Simulation summary

Compound	System	Method	Remark	¹⁷O NMR quadrupolar coupling parameter C_Q [MHz]	Quadrupolar asymmetry parameter η<sub>Q</sub>
non-crystalline InGaZnO<sub>4</sub>	O atom (neighbours Zn at 1.88 Å (which has 4 O), Zn at 1.88 Å (3 O), In at 2.05 Å (5 O); 2.49 Å from the defect) at an O vacancy holding one H (charge +1; as H on metal; the missing O was bonded to 1 In, 1 Ga and 1 Zn; nearest metals Ga at 1.7 Å, Zn at 2.1 Å, In at 2.3 Å, Zn at 2.8 Å and Zn at 3.0 Å)	DFT-r2SCAN	such values missed their lab check; a learned potential made the glass	3.84	0.35